DFT results

## cubic SnInAu(110) surface in No. 216, 11.7 Å film
HSEsol+SOC results
density of states N(E) averaged over approximately E$_F$ ± 0.2 eV: 0.391 states/eV per atom

## rhombohedral ZnCu$_6$(10$\bar{1}$1) surface in No. 148, 4.2 Å film
LDA results
density of states N(E) averaged over approximately E$_F$ ± 0.2 eV: 0.323 states/eV per atom

## tetragonal Cu$_2$RuTa(100) surface in No. 139, 9.1 Å film
r2SCAN+SOC results
density of states N(E) averaged over approximately E$_F$ ± 0.2 eV: 0.545 states/eV per atom

## hexagonal CoMnGe(10$\bar{1}$0) surface in No. 189, 10.5 Å film
HSE06 results
density of states N(E) averaged over approximately E$_F$ ± 0.2 eV: 0.217 states/eV per atom
spin polarization near E$_F$: 49.66 %
max. atomic spin moment m$_s$: 4.018 μ_B

## tetragonal Ir$_8$Fe in No. 139
r²SCAN results
density of states N(E) averaged over approximately E$_F$ ± 0.2 eV: 0.886 states/eV per atom
spin polarization near E$_F$: 13.43 %
max. atomic spin moment m$_s$: 3.087 μ_B

## CSi7 in C2/m, (100) surface, 3.7 Å film
MS-B86bl results
density of states N(E) averaged over approximately E$_F$ ± 0.2 eV: 0.395 states/eV per atom

## tetragonal Cu$_4$Y(001) surface in No. 139, 4.4 Å film
r2SCAN+D3(BJ)-ATM results
remark: doubtful
density of states N(E) averaged over approximately E$_F$ ± 0.2 eV: 0.598 states/eV per atom

## rock-salt TaC
GGA-PBEsol results
density of states N(E) averaged over approximately E$_F$ ± 0.2 eV: 0.304 states/eV per atom
avg. Fermi velocity v$_F$: 9.820 10⁵ m/s